DFT results

Calculations on the AsGaIn2P2 (010) surface (Cm) (8.2 Å film) with hybrid DFT (HSE06) yield a valence band maximum below the vacuum level of 5.55 eV.
With MS0, we obtain for a sheet of PtSSe (remark: doubtful) a valence band maximum below the vacuum level of 5.90 eV.
In the lab, CaF2 (Fm-3m) shows an ionisation energy of 11.96 eV (printed as work function, counted from valence band top). Calculations on the (311) surface plane of calcium fluoride (CaF2) (Fm-3m) (11.5 Å film) with HISS yield a valence band maximum below the vacuum level of 9.63 eV.
Calculations on the (101) surface of SnGeSe4 (P-42c) (15.1 Å film) with DFT-PBEsol yield a valence band maximum below the vacuum level of 5.10 eV.
With BEEF-vdW, we obtain for the AlCOY (11-20) surface (P6_3mc) (3.4 Å film) a valence band maximum below the vacuum level of 3.83 eV.
Calculations on the BrCl2RbSr (101) surface (P4/mbm) (7.0 Å film) with hybrid DFT (HSE06) (remark: doubtful: the cells may differ in a second way, such as a distortion that only some of them made, so their differences needn't come from the stated change) yield a valence band maximum below the vacuum level of 6.81 eV.
With r²SCAN+D3(BJ), we obtain for the Br3ClMgRb2 (100) surface (Immm) (12.5 Å film) a valence band maximum below the vacuum level of 5.85 eV.
With DFT-PBEsol, we obtain for a freestanding sheet of O4PtSn a valence band maximum below the vacuum level of 7.29 eV.